According to rev-vdW-DF2, the reaction SiCl* → Cl* + Si* on Si-terminated ZrSi2(021) (axes c < a < b) (remark: this method missed its lab check) has an activation barrier from the adsorbed reactant of 0.64 eV.
According to transition-state theory on HSE06-D3(BJ)//r²SCAN+rVV10, the reaction O-H* + Ru(PhEt)(Et-chd) → O-Ru(PhEt)(Et-chd·H)* (Ru(PhEt)(Et-chd) = (1-ethyl-1,4-cyclohexadiene)(ethylbenzene)ruthenium) on hydroxylated m-ZrO<sub>2</sub>(-111), bridging OH coverage 4.5 nm⁻² (surface cell area 1.33 nm², p = 10 Pa) (remark: r2SCAN+rVV10 missed its lab check on sticking probabilities; a lower path may exist; the product can fall back, so it assumes a further step that takes 1 s; with estimated vibrations) has a log10 of the net rate per site in s⁻¹, ignoring competing reactions (150 °C) of -13.0, a log10 of the net rate per site in s⁻¹, ignoring competing reactions (250 °C) of -12.8, a log10 of the net rate per site in s⁻¹, ignoring competing reactions (350 °C) of -13.2 and a log10 of the net rate per site in s⁻¹, ignoring competing reactions (450 °C) of -13.5.
According to CCSD(T) with measured sublimation enthalpies and rev-vdW-DF2's formation energy of the solid, the reaction Ni(CH2CHCH2)Cp(g) + 1.089 AlH(CH3)2(g) → NiAl(s) + 0.08929 AlCp(g) + 1.946 CpH(g) + 11/4 H2(g) has a reaction enthalpy at 298 K of -0.51 eV.
At the r²SCAN-D4/SMD//B3LYP-D4 level, the aqueous cleavage of the Si-O bond of SiH2(SiH3)-OH (a cluster model of silicon) by F⁻ (3 further explicit waters, etchant at 1 mol/L, associative path) (remark: this method missed its lab check; rough, as its top isn't a saddle) shows a Gibbs energy barrier at 25 °C (largest rise from the reactants or any minimum reached first) of 77.1 kJ/mol and a log10 of the Eyring rate per bond in s⁻¹ (25 °C, 1 mol/L of etchant) of -0.7.
At the PBEsol level, Be<sub>i</sub> diffusion in C [Fd-3m, cubic] (path: the lowest for long-range travel, charge +2) (remark: the same calculation in r2SCAN missed its lab check) shows a lowest principal value of the saddle's elastic dipole less the ground state's orientation average (positive if it expands the crystal) of -4.4 eV, a middle principal value of the saddle's elastic dipole less the ground state's orientation average (positive if it expands the crystal) of 7.6 eV and a highest principal value of the saddle's elastic dipole less the ground state's orientation average (positive if it expands the crystal) of 7.6 eV.
At the transition-state theory on ωB97M-V//r²SCAN+rVV10 level, the reaction O-H* + Ru(chd)(CO)3 → O-Ru(CO)3(chd·H)* (Ru(chd)(CO)3 = tricarbonyl(1,3-cyclohexadiene)ruthenium) at a full inhibitor layer of butylphosphonic acid (bound by BuPO3H2 + OH* → PC4H10O3* + H2O; 0.7 per nm²) on methylated amorphous SiO<sub>2</sub> with 2.8 Si-CH<sub>3</sub>/nm² and 1.4 OH/nm² (model of SiOCH) (surface cell area 1.45 nm², p = 10 Pa) (remark: not checked against measurements; a higher saddle may lie on the way; an unconfirmed saddle; one patch of a glass that a learned potential made; the product can fall back, so it assumes a further step that takes 1 s; the slab may have a lower form; with estimated vibrations) shows a log10 of the net rate per site in s⁻¹, ignoring competing reactions (150 °C) of -35.0, a log10 of the net rate per site in s⁻¹, ignoring competing reactions (250 °C) of -31.3 and a log10 of the net rate per site in s⁻¹, ignoring competing reactions (350 °C) of -28.8.
According to B2GP-PLYP-D3(BJ)//ωB97X-D3(BJ), the gas-phase dissociative ionization e⁻ + ZrCp2Me2 → ZrCp2Me⁺ + CH3 + 2 e⁻ (remark: not checked against measurements) has a thermochemical threshold energy at 0 K of 8.29 eV.
At the scalar-relativistic r²SCAN level, a two-atom system of uncharged Sb and Te in free space (lowest-energy electronic solution found, head-on encounter, energy as E<sub>CM</sub>) (remark: not checked against measurements) shows a distance of closest approach (at 1 eV) of 2.053 Å, a distance of closest approach (at 3 eV) of 1.971 Å, a distance of closest approach (at 10 eV) of 1.800 Å, a distance of closest approach (at 30 eV) of 1.565 Å, a distance of closest approach (at 100 eV) of 1.265 Å and a distance of closest approach (at 300 eV) of 1.007 Å.
According to ωB97M-V/SMD//B3LYP-D4, the aqueous reaction HCl + Si(NH2)4 → NH3 + SiCl(NH2)3 (undissociated molecules at 1 mol/L in pure water, no explicit solvent) (remark: checked against only a few measurements) has a Gibbs energy of reaction at 25 °C of -56.3 kJ/mol and an electronic energy of reaction of -55.7 kJ/mol.
According to r²SCAN+rVV10, a C atom (in C2H5; bonded to 3 H and C) of reacted C2H4 (turned into C2H5 (with H from the slab, on Si)) on Si<sub>0.5</sub>Ge<sub>0.5</sub>(100)-(2×1) with the dangling bond of every dimer atom saturated by one H (surface concentration Γ = 0.82 nm⁻²) (remark: one random arrangement of the alloy; other products may be lower) has a bond length C-H of 1.09 Å, a bond length C-C of 1.53 Å and a height above the adsorbate-free surface's top heavy atom of 2.6 Å.
At the r2SCAN level, PRh<sub>2</sub> [Fm-3m, cubic] (remark: not checked against measurements) shows a Fermi surface area summed over both spins of 31.9 Å⁻², a mean Fermi velocity of 9.20 ×10⁵ m/s and a density of states at the Fermi level of 0.303 states/(eV atom).
At the transition-state theory on HSE06-D3(BJ)//r²SCAN+rVV10 level, the reaction N-H* + Ru(EtCp)(NC4H4) → N-Ru(EtCp)* + pyrrole (Ru(EtCp)(NC4H4) = (ethylcyclopentadienyl)(pyrrolyl)ruthenium) on non-crystalline Si<sub>3</sub>N<sub>4</sub> with 4.3 surface NH<sub>2</sub> and 4.3 surface NH per square nanometer (surface cell area 1.16 nm², p = 10 Pa) (remark: not checked against measurements; its edge-sharing tetrahedra may be unusually reactive; one patch of a glass that a learned potential made; the slab has a lower form) shows a Arrhenius activation energy of desorption of the gaseous product (250 °C) of 1.16 eV and a log10 of the rate constant of desorption of the gaseous product in s⁻¹ (250 °C) of 7.5.
At the LDA level, a bilayer of α-In2Se3 (fourfold side up) on α-In2Se3 (fourfold side down) midway between AbBcA BaCcB and AbBcA CbAaC stacking (0.5 GPa out-of-plane compression, bottom-to-top site notation, anions capitalized) (remark: not checked against measurements; a layer's own planes slip at some shifts, so it may keep its form only by symmetry) shows an energy (enthalpy) relative to AbBcA BaCcB stacking of 31.33 meV per unit cell and an interlayer spacing between the facing atomic planes of 2.851 Å.
At the r²SCAN + Boltzmann transport with a constant mean free path level, AuLa<sub>2</sub> [Pnma, orthorhombic] (after r2SCAN structural relaxation, unit cell with b < a < c) (remark: not checked against measurements) shows a transverse orbital magnetoresistance Δρ/ρ (averaged over three axes, with field times mean free path at 100 T nm) of 2.5 %, a transverse orbital magnetoresistance Δρ/ρ (averaged over three axes, with field times mean free path at 1000 T nm) of 56 %, a longitudinal orbital magnetoresistance Δρ/ρ (averaged over three axes, with field times mean free path at 100 T nm) of 1.3 % and a longitudinal orbital magnetoresistance Δρ/ρ (averaged over three axes, with field times mean free path at 1000 T nm) of 20 %.
According to HSE06, a nitrogen-for-phosphorus substitution in 3C-GaP (μ<sub>i</sub> = μ<sub>i</sub>(pure element) for every species) (remark: not checked against measurements) has a formation energy with Fermi level in mid gap of 1.30 eV, a most stable charge with Fermi level in mid gap of 0.00 e, a formation energy with Fermi level at valence band top (charge 0) of 1.30 eV and a formation energy with Fermi level at valence band top (charge -1) of 3.44 eV.
According to r2SCAN, OsO2 [Pa-3] (r2SCAN structure) has a ballistic conductance per area (across the (001) plane) of 0.510 ×10¹⁵ S/m², a ballistic conductance per area (across the (110) plane) of 0.504 ×10¹⁵ S/m² and a ballistic conductance per area (across the (111) plane) of 0.500 ×10¹⁵ S/m².